{"formula": "amorphous MoO3 with 4.1 OH per nm² (a model of molybdenum's native oxide) versus amorphous SiO2 with 4.1 OH per nm²", "case": "initial uptake of tetrakis(ethylmethylamido)hafnium with no inhibitor, precursor at 10 Pa", "xc": "transition-state theory on HSE06-D3(BJ)//r2SCAN+rVV10 (no better than guessing on published processes)", "remark": "r2SCAN+rVV10 missed its lab check on sticking probabilities; first steps on ideal surfaces, not a film's selectivity; one patch of a glass that a learned potential made; the slab has a lower form; this approach missed its lab check on selectivity; uptake on SiO2 may be too high; uptake on oxidised Mo may be too high", "decimal log of the ratio of uptake rates on oxidized Mo and on SiO2 at 150 °C": 0.0, "decimal log of the ratio of uptake rates on oxidized Mo and on SiO2 at 250 °C": 0.0, "decimal log of the ratio of uptake rates on oxidized Mo and on SiO2 at 350 °C": 0.0}